Calculated properties

aqueous species Al(C2H6O7P2)(H2O)5⁺, octahedral, singlet, ligand bound by 1 phosphoryl O, protonated at alcohol O and phosphoryl O ×2; ligand, in any protonation state: 1-hydroxyethane-1,1-diphosphonate
functional: B3LYP-D4/C-PCM with 12 explicit outer waters
mean coordination bond length ⟨Al–O(phosphoryl)⟩: 1.847 angstrom
mean Al–O(water) bond distance: 1.914 angstrom
number of hydrogen bonds donated to outer-sphere water molecules: 10
no. of H-bonds accepted from outer H₂O: 6